DFT-PBE predicts that monoclinic Cu2O4Pr in No. 15 has an atomic volume of 12 Å^3/atom.
r2SCAN+rVV10 gives monoclinic O6SrV2 in No. 12 a shear elastic modulus of 26 GPa and an elastic modulus (E) of 65 GPa.
DFT-r2SCAN predicts that RbZnScF6 in Imma (no spin) has a mass density of 3.45 g/cc and an atomization energy per atom of 4.72 eV/atom.
DFT-r2SCAN gives tetragonal FeIr4Mn in No. 99 an atomic volume of 14 Å^3/atom.